First-principles data

| Formula | Symmetry | Functional | Remark | Mixing energy relative to TaSn2 and TaAl2 in the I4/mcm structure [meV atom⁻¹] |
|---|---|---|---|---|
| TaAlSn | Imma | PET-OMat-S (machine-learned potential) | doubtful: the cell and its end members may not have kept one structure | 43.34 |